Computed values

crystal; system; functional; remark; result
amorphous WO₃ with 4.1 × 10¹⁴ OH/cm² (model of W native oxide); ethanol adsorbed, 10 Pa gas pressure, 1.46 nm² cell; transition-state theory on r2SCAN+rVV10; "not checked against measurements; one patch of a glass that a learned potential made"; log10 of the fractional coverage of physisorbed or chemisorbed intact molecules in equilibrium with the gas at 250 °C, not counting reactions -4.7
bare Ru(0001); "tetrakis(tert-butoxo)hafnium adsorbed on a full inhibitor layer of butylphosphonic acid (bound by BuPO3H2 → PC4H10O3* + ½ H2; 5.7 per nm²), 1.57 nm² cell, gas at 10 Pa"; transition-state theory on rev-vdW-DF2//r2SCAN+rVV10; "not checked against measurements; the reference layer relaxed to a lower form; with estimated vibrations"; log10 of the fractional coverage of physisorbed or chemisorbed intact molecules in equilibrium with the gas at 250 °C, not counting reactions -10.4
amorphous Ta₂O₅ with 4.7 OH/nm²; aniline adsorbed, 10 Pa gas pressure, 1.27 nm² cell; transition-state theory on rev-vdW-DF2//r2SCAN+rVV10; "not checked against measurements; one patch of a glass that a learned potential made; the slab has a lower form"; log10 of the fractional coverage of physisorbed or chemisorbed intact molecules in equilibrium with the gas at 250 °C, not counting reactions -1.9
clean Pt(111) surface; MoOCl4 adsorbed, 10 Pa gas pressure, 1.07 nm² cell; transition-state theory on optB88-vdW//r2SCAN+rVV10; "not checked against measurements; its electronic state is in doubt"; log10 of the fractional coverage of physisorbed or chemisorbed intact molecules in equilibrium with the gas at 250 °C, not counting reactions 0.0
amorphous Al₂O₃ with 7.2 OH/nm²; "tetrakis(dimethylamido)hafnium adsorbed on a full inhibitor layer of acetic acid (bound by AcOH + OH* → C2H3O2* + H2O; 5.4 per nm²), less one molecule per cell,, 10 Pa gas pressure, 1.11 nm² cell"; transition-state theory on optB88-vdW//r2SCAN+rVV10; "not checked against measurements; one patch of a glass that a learned potential made; the reference layer relaxed to a lower form; the slab has a lower form; with estimated vibrations"; log10 of the fractional coverage of physisorbed or chemisorbed intact molecules in equilibrium with the gas at 250 °C, not counting reactions -8.1
clean Cu(111) surface; "MoCl5 adsorbed on a full inhibitor layer of butanethiol (bound by BuSH → C4H9S* + ½ H2; 6.1 per nm²), 10 Pa gas pressure, 1.48 nm² cell"; transition-state theory on optB88-vdW//r2SCAN+rVV10; "not checked against measurements; the adsorbed precursor is ionized, so this holds only at about one per cell; with estimated vibrations"; log10 of the fractional coverage of physisorbed or chemisorbed intact molecules in equilibrium with the gas at 400 °C, not counting reactions -4.4
amorphous HfO₂ with 6.7 OH/nm²; "HfCl4 adsorbed on a full inhibitor layer of 2,2,6,6-tetramethyl-3,5-heptanedione (enol) (bound by Hthd + OH* → C11H19O2* + H2O; 1.7 per nm²), 10 Pa gas pressure, 1.19 nm² cell"; transition-state theory on r2SCAN+rVV10; "not checked against measurements; one patch of a glass that a learned potential made; with estimated vibrations"; log10 of the fractional coverage of physisorbed or chemisorbed intact molecules in equilibrium with the gas at 250 °C, not counting reactions -9.3
hydroxylated monoclinic ZrO2(-111), with 4.5 bridging OH per nm²; "tetrakis(dimethylamido)hafnium adsorbed on a full inhibitor layer of butanal (bound by butanal + H* → C4H9O*; 3.0 per nm²), 1.33 nm² cell, gas at 10 Pa"; transition-state theory on rev-vdW-DF2//r2SCAN+rVV10; "not checked against measurements; with estimated vibrations"; log10 of the fractional coverage of physisorbed or chemisorbed intact molecules in equilibrium with the gas at 250 °C, not counting reactions -9.7